Crystal & Symmetry & Case & Theory & Remark & Result & measured \\
\hline
monoclinic CsRbAgSb & No. 11 & Va$_{Cs}^{0}$ defect, 32 atoms per supercell, pure elements as reference & hybrid DFT (HSE06) & doubtful: it includes the strain energy of another functional's geometry & energy of formation 1.6 eV & - \\
BaSr2V3O9 & P-3m1 & - & SCAN+rVV10 & doubtful: the cells may be in different spin or electronic states, so their differences needn't come from the stated change & N(E) within ~0.4 eV of E$_{F}$ 0.357 states/eV per atom & - \\
orthorhombic Nb$_{2}$WSiGe & No. 26 & - & DFT (LDA) & - & calculated band gap 0.0 eV & - \\
rhombohedral BiScTe$_{3}$ & No. 160 & freestanding sheet, 2-layer stack & rev-vdW-DF2 & doubtful & E$_{vac}$ − E$_{VBM}$ 5.4 eV & - \\
YFeO$_{3}$ orthoferrite & - & (100) face, 5.5 Å thick & DFT (r2SCAN) & - & workfunction 4.0 eV & - \\
Mg3Y3PdAuCu & P3 & neutral Y-on-Mg antisite, 27-atom cell & hybrid DFT (HSE06) & - & N(E) within ~0.4 eV of E$_{F}$ 0.642 states/eV per atom & - \\
tetragonal NiAu & No. 129 & (100) face, 11.3 Å thick & EAM (force field) & - & surface formation energy 1.4 J m⁻² & - \\
hexagonal Fe$_{6}$Ge$_{2}$P & No. 189 & - & MACE-MPA-0 (machine-learned potential) & - & Hill-averaged shear modulus G$_{H}$ 54.05 GPa; Hill Young's modulus E$_{H}$ 143.8 GPa; c$_{11}$ 211.4 GPa; c$_{12}$ 109.1 GPa; c$_{13}$ 119.5 GPa; c$_{33}$ 164.3 GPa & - \\
MgPb2SnSe4 & C2/m & - & HSE12 & - & calculated band gap 0.9 eV & - \\
tetragonal MgAuZn$_{2}$ & No. 139 & (100) face, 6.0 Å thick & DFT-PBEsol & doubtful & N(E) within ~0.2 eV of E$_{F}$ 0.439 states/eV per atom & - \\
tetragonal Hf$_{5}$TiRh$_{4}$ & No. 123 & - & DFT (r2SCAN) & - & a-axis length 3.288 angstrom; cell length c 16.30 angstrom; theoretical density 12.74 g/cm^3; ⟨d$_{NN}$⟩ 2.816 angstrom; minimum nearest-neighbour distance 2.769 angstrom & - \\
triclinic ZrSnSSe$_{3}$ & No. 1 & - & DFT (LDA) & - & N(E) within ~0.4 eV of E$_{F}$ 0.337 states/eV per atom & - \\
monoclinic CsHgBrI$_{2}$ & No. 11 & - & r2SCAN+SOC & doubtful: it includes the strain energy of another functional's geometry & formation energy -1.2 eV per atom & - \\
SrLa2RuO6 & R-3 & F substituting for O, 1 in 24 & N12-SX & - & net spin magnetization integrated over the cell 7 μB; maximum spin magnetic moment on a single atom 1.587 μB & - \\
tetragonal Y$_{2}$CoAg & No. 123 & (110) face, 4.7 Å thick & hybrid DFT (HSE06) & - & net magnetization 0.2 μ_B/atom & - \\
monoclinic Zn$_{8}$S$_{3}$Se$_{2}$Te$_{3}$ & No. 6 & P$_{Se}$ defect (site 2 of 2), 1 of 4 replaced & AM05 & doubtful: it includes the strain energy of another functional's geometry & ΔE$_{sub}$ 1.5 eV & - \\
Cu3Au-type VPt$_{3}$ & - & - & TM & - & N(E) within ~0.4 eV of E$_{F}$ 0.933 states/eV per atom; near-E$_{F}$ spin polarization 65.25 %; maximum spin magnetic moment on a single atom 1.448 μB & VPt3 (phase not stated): ordered moment 1 μB (for V, 1.7 K, atomically ordered) \\
padmaite (PdBiSe) & - & - & optB88-vdW & - & N(E) within ~0.4 eV of E$_{F}$ 0.427 states/eV per atom & - \\
monoclinic Ti$_{4}$AlSb & No. 12 & (110) face, 13.6 Å thick & r2SCAN+SOC & - & N(E) within ~0.2 eV of E$_{F}$ 1.046 states/eV per atom & - \\
Heusler HfNi$_{2}$Sn & - & - & AM05 & - & N(E) within ~0.4 eV of E$_{F}$ 0.573 states/eV per atom & - \\
tetragonal Ni$_{6}$SbTe$_{2}$ & No. 107 & Br$_{Te}$ defect (8-fold site), 1 of 8 replaced & hybrid DFT (HSE06) & doubtful: it includes the strain energy of another functional's geometry & ΔE$_{sub}$ 1.6 eV & - \\
hexagonal Zr$_{3}$Ir$_{2}$RhAl$_{3}$ & No. 189 & (10$\bar{1}$0) face, 18.3 Å thick & DFT (r2SCAN) & - & ⟨d$_{NN}$⟩ 2.630 angstrom; film thickness measured between the outermost atomic centers 16.78 angstrom; minimum nearest-neighbour distance 2.519 angstrom & - \\
tetragonal SrNbO$_{3}$ & - & - & hybrid DFT (HSE06) & - & N(E) within ~0.2 eV of E$_{F}$ 0.231 states/eV per atom & - \\
tetragonal Ti$_{2}$Nb$_{3}$N$_{5}$ & No. 139 & (110) face, 6.5 Å thick & BEEF-vdW & doubtful: it includes the strain energy of another functional's geometry & surface formation energy 1.4 J m⁻² & - \\